Within optB88-vdW//rev-vdW-DF2, C2H5* dissociation into CH3* and CH2* on Ir(111) (remark: the same calculation in rev-vdW-DF2 missed its lab check) is found to have an activation barrier from the adsorbed reactant of 1.50 eV.

Within r2SCAN+rVV10//rev-vdW-DF2, oxygen transfer from adsorbed CO2 to the N-terminated ε-TaN(10-11) surface to form adsorbed CO (remark: the same calculation in rev-vdW-DF2 missed its lab check) is found to have an activation barrier from the adsorbed reactant of 0.14 eV and an energy of the transition state relative to the gas-phase reactant of -2.76 eV.

Within rev-vdW-DF2, SiICH3(ads) → SiCH3(ads) + I(ads) on Si-terminated Mo3Si(110) (remark: this method missed its lab check) is found to have an activation barrier from the adsorbed reactant of 0.06 eV.

Within r2SCAN+rVV10//rev-vdW-DF2, the elementary step *SiH4 → *SiH3 + *H on the Ni/Si-terminated (010) facet of NiSi in the cell setting with b < a < c (remark: the same calculation in rev-vdW-DF2 missed its lab check) is found to have an activation barrier from the adsorbed reactant of 0.18 eV and an energy of the transition state relative to the gas-phase reactant of -0.80 eV.

the reaction Cu(hfac)* → Cu(CF3C(O)CC(CF3)O)* + H* on Al-terminated θ-CuAl2(001) (hfac: hexafluoroacetylacetonate) was studied in r2SCAN+rVV10//rev-vdW-DF2 (remark: the same calculation in rev-vdW-DF2 missed its lab check; the barrier may be too low, as DFT didn't follow the whole path), where its activation barrier from the adsorbed reactant equals 2.27 eV.

Within r2SCAN+rVV10//rev-vdW-DF2, the reaction CHC* → C2* + H* on Ru(0001) precovered with 5.9 N per nm² (1.02 nm² cell) (remark: the same calculation in rev-vdW-DF2 missed its lab check on clean surfaces' barriers; the layer rearranges into a higher form than its reference, and a lower one may exist) is found to have an activation barrier from the adsorbed reactant of 1.80 eV, a reverse activation barrier from the separately adsorbed products of 1.16 eV and an energy of the transition state less that on the clean surface, both relative to the gas of 1.43 eV.

the CH3N* ⟶ CH3* + N* dissociation on the mixed Ru/Si-terminated (110) facet of RuSi (CsCl type) was studied in RPBE//rev-vdW-DF2, where its activation barrier from the adsorbed reactant equals 1.92 eV.

CH2OH(ads) → HCHO(ads) + H(ads) on Al-terminated Al3Ti(110) was studied in optB88-vdW//rev-vdW-DF2 (remark: the same calculation in rev-vdW-DF2 missed its lab check), where its activation barrier from the adsorbed reactant equals 0.63 eV.

Within optB88-vdW//rev-vdW-DF2, (CH3)3CNH2(ads) → (CH3)3CNH(ads) + H(ads) on the Mo(321) surface (remark: the same calculation in rev-vdW-DF2 missed its lab check) is found to have an activation barrier from the adsorbed reactant of 0.70 eV and an energy of the transition state relative to the gas-phase reactant of -0.89 eV.

the reaction TiCpCl3* → TiCl3* + (Cp)* on Si-terminated C54-TiSi2(111) was studied in optB88-vdW//rev-vdW-DF2 (remark: the same calculation in rev-vdW-DF2 missed its lab check; DFT didn't follow the whole path), where its activation barrier from the adsorbed reactant equals 1.06 eV and its energy of the transition state relative to the gas-phase reactant equals 0.34 eV.

Within optB88-vdW//rev-vdW-DF2, SiBrCl2(ads) → SiCl2(ads) + Br(ads) on Si-terminated TaSi2(10-12) (remark: the same calculation in rev-vdW-DF2 missed its lab check) is found to have an activation barrier from the adsorbed reactant of 0.17 eV.

Within r2SCAN+rVV10//rev-vdW-DF2, the elementary step *CH3C(O)2CHC(CH3)O → *acac + *O over Ni(111) (acac: acetylacetonate) (remark: the same calculation in rev-vdW-DF2 missed its lab check) is found to have an activation barrier from the adsorbed reactant of 0.14 eV.